First-principles data

We ran r2SCAN on tetragonal TmCuAs$_2$ in P4/nmm, no. 129 and found that its absorption cross section per particle volume (C$_{abs}$/V) for a small sphere immersed in water, 400 to 700 nm is 16 μm²/μm³ and its absorption cross section per particle volume (C$_{abs}$/V) for a small sphere immersed in water, 700 to 1350 nm is 5.9 μm²/μm³.
When orthorhombic In$_2$SnS$_4$ in Pnma, no. 62 is calculated with r2SCAN, the electric field gradient (EFG) V$_{zz}$ at tin nuclei is -11.7 ×10²¹ V/m² and the asymmetry parameter of the electric field gradient at Sn is 0.83.
We ran r2SCAN on monoclinic Sr$_2$CeBiO$_6$ in P2$_1$/c, no. 14 and found that its magnitude of e²qQ/h at the Bi site is 44.0 MHz and its maximum bismuth nuclear quadrupole resonance (NQR) frequency is 6.93 MHz.
We ran r2SCAN on orthorhombic SmTmS$_3$ in Pnma, no. 62 and found that its a-axis hole effective mass is 0.73 m_0, its hole effective mass along b is 0.99 m_0 and its hole effective mass along the c axis is 1.2 m_0.
When tetragonal MnRhTaO$_6$ in P4$_2$nm, no. 102 is calculated with r2SCAN+U, the Curie-Weiss temperature θ$_{CW}$ is -43 K.
We ran r2SCAN on orthorhombic LiCu$_2$O$_2$ in Pnma, no. 62 and found that its B/G ratio is 2.11, its longitudinal sound velocity is 5.46 km/s, its sound velocity v$_T$ (shear mode) is 2.94 km/s, its mean acoustic wave velocity is 3.29 km/s, its Debye temperature T$_D$ is 454 K and its minimum lattice thermal conductivity κ$_{min}$ is 1.4 W/mK.
When tetragonal Eu$_4$As$_2$O in I4/mmm, no. 139 is calculated with r2SCAN+rVV10, the worst-axis ρ$_{0λ}$ is 407 ×10⁻¹⁶ Ω m² and the charge-current spin polarization P$_j$ is 96 %.
When orthorhombic K$_2$CaH$_3$F in Immm, no. 71 is calculated with r2SCAN, the valence-band separation E$_{v1}$ − E$_{v2}$ is 0.35 eV.